{"compound": "rhombohedral CdMgS₅Zn₃", "space_group": "R3m, no. 160", "system": "-2% biaxial strain in the (0001) plane", "method": "r2SCAN", "remark": "without LO-TO splitting", "top optical phonon [cm-1]": 411}
{"compound": "rhombohedral Cl₆GeNa₂Sn", "space_group": "R3, no. 146", "system": "on the lattice of Na2SnGeBr6", "method": "PBEsol", "remark": "without LO-TO splitting", "top optical phonon [cm-1]": 287}